DFT results

r2SCAN+SOC gives Sc6InGaN8 (No. 71) (remark: doubtful: it includes the strain energy of another functional's geometry) a ΔE_mix vs. Cmmm Sc3InN4 and Cmmm Sc3GaN4 of 7.723 meV atom⁻¹.